Simulation summary

Formula & Space group & Theory & Optical dielectric constant calculated with r2SCAN \\
\hline
Mg₂VN₃ & Cmc2₁ & DFT (r2SCAN) & 5.69 \\